DFT results

Crystal & Space group & Theory & Result \\
\hline
MgO$_2$Sr & P3$_1$21 & r²SCAN+rVV10 & formation energy -2.89 eV/atom \\
HfNb$_3$Zn$_4$ & I4/mmm & sX-LDA & calculated electronic band gap 0.00 eV \\